{"formula": "MgAg2SnTe4", "sg": "I-4", "case": "-1.2% uniaxial strain along [100]", "xc": "r²SCAN", "remark": "without LO-TO splitting", "highest optical phonon frequency at Γ [cm⁻¹]": 248}
{"formula": "LuTeCl", "sg": "P4/nmm", "case": "on the lattice of CeTeCl", "xc": "r²SCAN", "remark": "without LO-TO splitting", "highest optical phonon frequency at Γ [cm⁻¹]": 232}
{"formula": "lanthanum orthoantimonate (LaSbO₄)", "sg": "C2/c", "case": "in the unit cell of LaBiO₄", "xc": "GGA-PBEsol", "remark": "without LO-TO splitting", "highest optical phonon frequency at Γ [cm⁻¹]": 643}
{"formula": "In₃Te₄", "sg": "R3̄m", "case": "-0.75% uniaxial strain parallel to [11̄00]", "xc": "r2SCAN+D3(BJ)", "remark": "without LO-TO splitting", "highest optical phonon frequency at Γ [cm⁻¹]": 160}
{"formula": "YOs2Al2B", "sg": "P4/mmm", "xc": "PET-OMat-S (machine-learned potential)", "remark": "without LO-TO splitting", "highest optical phonon frequency at Γ [cm⁻¹]": 632}
{"formula": "barium metatantalate (BaTa₂O₆)", "sg": "P3̄1m", "case": "+1.5% (112̄0) biaxial strain", "xc": "GGA-PBEsol", "remark": "without LO-TO splitting", "highest optical phonon frequency at Γ [cm⁻¹]": 754}
{"formula": "RhSn₂", "sg": "Fm3̄m", "xc": "LDA", "remark": "without LO-TO splitting", "highest optical phonon frequency at Γ [cm⁻¹]": 166}
{"formula": "ordered In₀.₅Ga₀.₅N", "sg": "R3m", "xc": "r²SCAN", "remark": "without LO-TO splitting", "highest optical phonon frequency at Γ [cm⁻¹]": 701}